DFT results

Task: estimate the rev-vdW-DF2//r²SCAN+rVV10 result for the reaction O-H* + butanal → O-(butanal·H)* on amorphous SiO₂ with 4.1×10¹⁴ OH/cm² (1.45 nm² cell) (remark: r2SCAN+rVV10 missed its lab check on barriers; one patch of a glass that a learned potential made; the slab has a lower form).
Answer: activation barrier from the adsorbed state 1.15 eV and ΔE_TS (vs. separated reactants) 0.01 eV

Q: What does LDA on r²SCAN+rVV10 geometries give for a free-standing (112) film of 8 cation layers cut from tetragonal (P42/nmc) HfO2 (indexed on a 3.6 × 3.6 × 5.2 Å cell, at -3% biaxial strain, bare) (remark: not checked against measurements)?
A: The E_bulk(parent crystal, same strain) − E_bulk(monoclinic P21/c, unstrained) is 150.3 meV per cation.

Task: estimate the PBE0-D3(BJ)//ωB97X-D3(BJ) result for the gas-phase dissociative electron attachment e⁻ + Ta(allyl)Cl4 → TaCl4⁻ + allyl (remark: not checked against measurements; a ground state's spin is unsure).
Answer: thermochemical threshold at 0 K 0.05 eV

Q: What does r²SCAN+rVV10 give for the reaction RuCp2 → C10H9Ru* + H* (by C-H scission, with the H going to the surface's N; RuCp2 = bis(cyclopentadienyl)ruthenium) at a full inhibitor layer of aniline (bound by aniline → C6H6N* + ½ H2; 4.5 per nm²), less one molecule per cell, on clean TiN(100) (1.78 nm² cell)?
A: The transition-state H–N distance (reacting atoms) is 1.23 Å, the transition-state C–H distance (reacting atoms) is 1.54 Å and the transition-state C–Ti distance (reacting atoms) is 2.27 Å.

Q: What does r²SCAN+rVV10//rev-vdW-DF2 give for the Langmuir–Hinshelwood step Al(N(CH₃)₂)2* + RuCl₄* → Al(N(CH₃)₂)2Cl* + RuCl₃* on the Al-terminated RuAl(100) slab (remark: this method puts whole depositions too far uphill; a bond is so stretched that an adsorbate may be little more than its pieces)?
A: The reaction energy E_rxn, non-interacting separate adsorbates is -0.75 eV.

Q: What does r²SCAN+rVV10 give for the band of the bend of OH bonded to two In (one mode per cell) at the reacting site before the step O-H* + HfCl4 → O-HfCl3* + HCl on hydroxylated bixbyite In₂O₃(111) slab carrying 3.4 bridge-bonded OH per nm² (1.8 nm² cell) (remark: such values missed their lab check in r2SCAN+rVV10)?
A: The harmonic vibrational wavenumber ν̃ is 757 cm⁻¹ and the harmonic frequency with H replaced by D is 567 cm⁻¹.

Task: estimate the ωB97M-V/SMD//B3LYP-D4 result for the reaction H₂O₂ + GeH(OH)(GeH₃)₂ → H₂O + Ge(OH)₂(GeH₃)₂ in aqueous solution (undissociated molecules at 1 mol/L in pure water, no explicit solvent) (remark: checked against only a few measurements).
Answer: ΔG_rxn at 25 °C -376.1 kJ/mol and reaction energy (electronic, no ZPE or thermal corrections) -393.0 kJ/mol

Q: What does harmonic transition-state theory on RPBE//rev-vdW-DF2 give for the reaction MoO2(NH2)Br* → MoO2(NH)Br* + H* on Mo/N-terminated β-Mo2N(001) (remark: the program warned about an electronic state)?
A: The 300 °C reverse rate constant per site at unit coverages, log10(k/s⁻¹) is 3.6.

Task: estimate the DD-PBE0 on HSE06 geometries result for a lanthanum atom occupying an aluminum lattice site (LaAl) in α-alumina (charge +1, spin 1/2, about C1 symmetry, nucleus: O with 3 Al at 1.86 to 1.95 Å, 1 O at 2.08 Å and 1 La at 2.22 Å, 2.08 Å from the atom with the most spin).
Answer: ¹⁷O isotropic hyperfine coupling constant -82.7 MHz, oxygen-17 anisotropic hyperfine constant b, defined by A∥ = a + 2b -65.9 MHz, ¹⁷O NQCC -5.85 MHz and Voronoi spin population of the atom 0.381 electrons

Q: What does optB88-vdW//r²SCAN+rVV10 give for the reaction HfCl4 → HfCl3* + Cl* at a full inhibitor layer of trimethylamine (bound by NMe3 → C3H8N* + ½ H2; 3.2 per nm²), less one molecule per cell, on clean (0001) surface of ruthenium (1.57 nm² cell) (remark: not checked against measurements)?
A: The ΔE_TS (vs. separated reactants) is -1.58 eV, the activation barrier from the adsorbed state is 0.42 eV, the transition-state energy difference between the inhibited and uninhibited surfaces (inhibited − uninhibited, each at its best site) is 0.66 eV and the reaction energy to the adsorbed products, relative to the separated reactants is -1.84 eV.

Q: What does LAK ΔSCF on r²SCAN geometries give for an In atom (with a share of the trapped electrons; neighbours O at 2.08, 2.13 and 2.13 Å; nearest metal In at 2.71 Å; 3.49 Å from the defect) at interstitial H (charge -1; as a hydroxyl; nearest metals Zn at 2.2 Å, In at 2.6 Å, Zn at 2.9 Å, In at 3.1 Å and In at 3.1 Å) in indium zinc oxide (amorphous, 2 In per 1 Zn) (remark: not checked against measurements; a learned potential made the glass; the structure isn't a minimum in HSE06; it may ionize in a larger cell; metals trap two of the electrons, and in HSE06 such forms are almost never as stable as charge +1; includes a lasting rearrangement of the glass; without the cell's charged background, about 0.2 eV higher per unit of positive charge)?
A: The XPS chemical shift ΔE_b of the In 3d level relative to its mean in the defect-free film is -0.06 eV.

Task: estimate the scalar-relativistic r²SCAN result for the titanium–zinc neutral-atom pair in isolation (lowest electronic state found, spin-unrestricted).
Answer: mean-square total spin ⟨S²⟩ at a distance of 0.5 Å 2.01, mean-square total spin ⟨S²⟩ at a distance of 0.6 Å 6.02, mean-square total spin ⟨S²⟩ at a distance of 0.7 Å 6.02, mean-square total spin ⟨S²⟩ at a distance of 0.8 Å 6.03, mean-square total spin ⟨S²⟩ at a distance of 0.9 Å 6.03 and mean-square total spin ⟨S²⟩ at a distance of 1 Å 6.03

Task: estimate the DD-RSH-CAM result for gold in an interstitial position (Auᵢ) in polar orthorhombic zirconia (remark: this charge state isn't settled).
Answer: nearest-neighbour Au–O distance, charge state -3 2.44 Å

Q: What does r²SCAN give for zinc in an interstitial position (Znᵢ) in diamond cubic silicon (#227) (net spin 0 μB at charge +2 and 1 μB at charge +1) (remark: such barriers missed their lab check, and real ones can be far lower)?
A: The classical barrier for hole capture at charge state +1 (configuration-coordinate diagram) is 0.00 eV and the Marcus-theory energy barrier to hole capture, initial charge +1 is 0.00 eV.

Q: What does r²SCAN give for an O atom (of a hydroxyl; neighbours Ga at 1.83 Å (which has 4 O), Zn at 1.97 Å (4 O); H at 1.003 Å; 1.0 Å from the defect) at interstitial H (charge -1; as a hydroxyl; nearest metals Zn at 2.4 Å, Ga at 2.5 Å, Ga at 2.5 Å, In at 2.7 Å and Zn at 3.2 Å) in amorphous form of InGaZnO₄ (remark: such values missed their lab check; a learned potential made the glass; metals trap two of the electrons, and in HSE06 such forms are almost never as stable as charge +1; includes a lasting rearrangement of the glass)?
A: The ¹⁷O quadrupolar coupling constant C_Q is 5.34 MHz and the quadrupolar asymmetry parameter η_Q is 0.78.

Task: estimate the r²SCAN result for an O atom (bonded to 2 Ga and 1 Zn; 2.91 Å from the defect) at interstitial H (charge -1; as H on metal; nearest metals Ga at 1.6 Å, Zn at 2.0 Å, Ga at 2.6 Å, Ga at 2.9 Å and Ga at 3.0 Å) in amorphous indium gallium zinc oxide with an atomic ratio of In:Ga:Zn = 1:3:2 (remark: not checked against measurements; a learned potential made the glass; usually not the lowest form at this charge; without the cell's charged background, about 0.2 eV higher per unit of positive charge; with the core hole its sign may differ).
Answer: O 1s binding energy shift in the initial-state approximation, relative to the O mean in the pristine film 0.14 eV and initial-state O 1s core-level binding energy shift relative to the same atom in the defect-free structure -0.10 eV

Q: What does r²SCAN + Boltzmann transport with a constant mean free path give for Fe3Al2Si4 (Cmcm) (r2SCAN structure, axes a < c < b) (remark: not checked against measurements)?
A: The Δρ_⊥/ρ_0 (orbital, averaged over three axes, Bλ = 100 T·nm) is 0.46 %, the Δρ_⊥/ρ_0 (orbital, averaged over three axes, Bλ = 1000 T·nm) is 32 %, the orbital Δρ/ρ (B ∥ I, three-axis average, Bℓ = 100 T nm) is 0.12 % and the orbital Δρ/ρ (B ∥ I, three-axis average, Bℓ = 1000 T nm) is 4.1 %.

Q: What does ωB97M-V//ωB97X-D3(BJ) give for the gas-phase negative-ion formation process RhH + e⁻ → H⁻ + Rh (remark: not checked against measurements; a ground state's spin is unsure; an atom's spin-orbit lowering may be too small)?
A: The thermochemical threshold at 0 K is 2.22 eV.

Q: What does optB88-vdW//rev-vdW-DF2 give for the reaction Ir(C2H4)(Cp)* → Ir(C2H4)* + (Cp)* on Si-terminated IrSi(011) (axes b < a < c) (remark: this method puts whole depositions too far uphill)?
A: The reaction energy E_rxn, non-interacting separate adsorbates is -0.19 eV.

Task: estimate the B2GP-PLYP-D3(BJ)//ωB97X-D3(BJ) result for the gas-phase ion-pair formation e⁻ + MoOCl(NEtMe) → MoCl(NEtMe)⁺ (rearranged) + O⁻ + e⁻ (remark: not checked against measurements; a ground state's spin is unsure).
Answer: thermochemical threshold at 0 K 12.09 eV

Task: estimate the PBE0-D3(BJ) on r²SCAN+rVV10 geometries result for the reaction Si-OH + HCl → Si-Cl + H2O of one molecule with one Si-OH bond in amorphous SiO₂ containing one OH for every six silicon atoms (simulated as Si₃₆O₇₅H₆) (at one 1.62 Å bond picked for a low transition state, with the attacked Si bonded to 4 O, and the leaving O to 1 H and 1 Si at an angle of 118° to the bond) (remark: the glass is a bond-switching model; a higher saddle may lie on the way).
Answer: calculated zone-center band gap of the transition-state supercell 6.92 eV

Task: estimate the ωB97M-V without VV10//ωB97X-D3(BJ) result for gaseous AuCl(PMe3) (name: chloro(trimethylphosphine)gold) (remark: not checked against measurements).
Answer: mean static electronic polarizability ⟨α⟩ 16.7 Å³

Q: What does harmonic transition-state theory on rev-vdW-DF2 give for RhCl(CO)₂* dissociation to Rh(CO)₂* + Cl* on CH₃/Rh(111) with 6.0 CH₃ species/nm² (1.01 nm² cell) (remark: this method missed its lab check on clean surfaces' barriers; the layer rearranges into a higher form than its reference, and a lower one may exist; the search may have missed a lower arrangement of the layer; may be too fast, as any rise to the separated fragments isn't counted)?
A: The log10(k_1/s⁻¹), forward step, T = 200 °C is 7.8, the log10(k_1/s⁻¹), forward step, T = 300 °C is 8.8, the log10(k_1/s⁻¹), forward step, T = 400 °C is 9.4 and the log₁₀ of the reaction probability per gas-surface collision at 300 °C, without blocking by the layer is 0.0.

Q: What does BEEF-vdW on rescaled rev-vdW-DF2 geometries give for Ti substituting for one Si atom at a depth of 0.4 Å in Sc-terminated ScSi(010) (axes c < a < b) (remark: the same calculation in rev-vdW-DF2 missed its lab check on pure metals; magnetic, but relaxed without spin)?
A: The Ti_Si defect formation energy with chemical potentials from solid Ti and solid Si is 2.79 eV.

Q: What does ωB97X-D3(BJ) give for gaseous Sb(NH2)⁻ (doublet, anion of: amidoantimony)?
A: The ω_1 (harmonic, 6 modes in ascending order) is 477 cm⁻¹, the ω_2 (harmonic, 6 modes in ascending order) is 582 cm⁻¹, the ω_3 (harmonic, 6 modes in ascending order) is 809 cm⁻¹, the ω_4 (harmonic, 6 modes in ascending order) is 1558 cm⁻¹, the ω_5 (harmonic, 6 modes in ascending order) is 3540 cm⁻¹ and the ω_6 (harmonic, 6 modes in ascending order) is 3633 cm⁻¹.

Q: What does r²SCAN-D4//rev-vdW-DF2 give for solid C4H9F3Si (SMILES C[Si](C)(C)C(F)(F)F) (molecular crystal, space group P21/m, 2 formula units per primitive cell) (remark: the same calculation in rev-vdW-DF2 missed its lab check on differences between like compounds; melting and decomposition are ignored)?
A: The log10 of the vapor pressure in Pa at -100 °C is -0.1, the log10 of the vapor pressure in Pa at -50 °C is 3.2, the log10 of the vapor pressure in Pa at 0 °C is 5.2, the log10 of the vapor pressure in Pa at 25 °C is 5.9 and the temperature giving 1 Torr saturation vapor pressure over the solid is 204 K.

Task: estimate the rev-vdW-DF2//r²SCAN+rVV10 result for the reaction SiMe3(NMe2) → SiMe3* + NMe2* (dissociative adsorption) on clean InAs(110) (1.57 nm² cell) (remark: not checked against measurements).
Answer: adsorption energy prior to reaction, negative for binding -0.88 eV and reaction energy from separated reactants to product -0.11 eV

Q: What does rev-vdW-DF2 give for the reaction SiH2* → SiH* + H* on Si-terminated NbSi2(10-12) (remark: not checked against measurements)?
A: The reaction energy E_rxn, non-interacting separate adsorbates is -0.38 eV.

Q: What does transition-state theory on HSE06-D3(BJ)//r²SCAN+rVV10 with a ωB97M-V cluster correction give for the reaction N-H* + SiH2(NHtBu)2 → N-SiH(NHtBu)2* + H2 (first ligand exchange) on β-Si3N4(0001) with 6.0 NH2 and 6.0 NH per nm² (1.50 nm² cell) (remark: r2SCAN+rVV10 missed its lab check on barriers; a higher saddle may lie on the way)?
A: The log10 of the rate constant (s⁻¹) for reaction from the adsorbed state at 100 °C is -6.0, the log10 of the rate constant (s⁻¹) for reaction from the adsorbed state at 200 °C is -2.2, the log10 of the rate constant (s⁻¹) for reaction from the adsorbed state at 300 °C is 0.3 and the log10 of the rate constant (s⁻¹) for reaction from the adsorbed state at 400 °C is 2.0.

Q: What does ωB97M-V//ωB97X-D3(BJ) give for the gas-phase ion-pair dissociation e⁻ + InF₂I → InF₂⁺ + I⁻ + e⁻ (remark: not checked against measurements)?
A: The thermochemical threshold at 0 K is 8.59 eV.

Task: estimate the r²SCAN-D4/SMD//B3LYP-D4 result for the aqueous cleavage of the Ga-O bond of Ga(OH)2(H2O)-OIn(OH)2(H2O) (a cluster model of an oxide of In, Ga, Zn or Sn, such as IGZO or ITO) by HF with H3O⁺ (3 further explicit waters, etchant at 1 mol/L, its parts already together, a path on which the metal first binds the new group) (remark: this method missed its lab check; the change with temperature is unreliable; the metal has fewer neighbors than in many solids, so may react far more easily than its film; the metal may hold too few waters; ωB97M-V's barriers on metals are below measured ones; forms with a further bridge, which can be much lower, were left out).
Answer: log10(k_Eyring/s⁻¹) per bond at 80 °C with 1 mol/L pre-associated etchant 5.1

Task: estimate the HSE06 on r²SCAN+rVV10 geometries result for monoclinic HfO₂, space group P21/c, doped with beryllium (3.12% of cation sites) and containing 1.56% compensating oxygen vacancies (clamped to the polar phase's (111) plane at +2% biaxial strain, in its own lowest orientation, one quasi-random Hf31BeO63 cell) (remark: not checked against measurements).
Answer: calculated bandgap energy (counting any defect levels) 5.3 eV